Simulation summary

We ran rSCAN on K2NaI3 (Immm) (remark: doubtful: it includes the strain energy of another functional's geometry) and found that its ΔH_f is -1.72 eV/atom.
When YZnPS (R-3m) is calculated with PET-OMAD-S+D3(BJ) (machine-learned potential), the ΔH_f is -1.24 eV/atom.
When Ga2PSb (Pmc21) is calculated with PBEsol+D3(BJ), the ΔH_f is -0.17 eV/atom.
We ran DFT-LDA on ScTiRh (P-62m) (remark: doubtful: it includes the strain energy of another functional's geometry) and found that its ΔH_f is -0.59 eV/atom.
We ran PET-OMat-S (machine-learned potential) on CdHgZn2Se4 (Amm2) and found that its ΔH_f is -0.54 eV/atom.
We ran DFT-LDA on SrAgCuSi2 (I-4m2) and found that its ΔH_f is -0.37 eV/atom.
We ran DFT (PBEsol) on YFe2SiP (I4mm) and found that its ΔH_f is -0.99 eV/atom.
We ran DFT (r2SCAN) on Ni5PtB6 (Cm) and found that its ΔH_f is -0.11 eV/atom.
We ran MACE-MPA-0 (machine-learned potential) on Ga5Sb3N6As2 (P3m1) and found that its ΔH_f is 0.03 eV/atom.
When CaHf2Pt3 (P4/mmm) is calculated with AM05, the ΔH_f is -0.95 eV/atom.
We ran DFT (PBEsol) on V3Ru (Immm) and found that its ΔH_f is -0.30 eV/atom.
When YRu2Sb2 (I4/mmm) is calculated with PBEsol+SOC (remark: doubtful: it includes the strain energy of another functional's geometry), the ΔH_f is -0.38 eV/atom.
When W8Pd (I4/mmm) is calculated with OFR2, the ΔH_f is 0.17 eV/atom.
When PtAuIn2 (P-3m1) is calculated with DFT (r2SCAN), the ΔH_f is -0.47 eV/atom.
When BaPtSn3 (I4mm) is calculated with r2SCAN+rVV10, the ΔH_f is -0.77 eV/atom.
When FeCo2In4 (I4/mmm) is calculated with DFT (r2SCAN) (remark: doubtful: the run may have ended in a false, metastable or unconverged electronic or spin state), the ΔH_f is 0.21 eV/atom.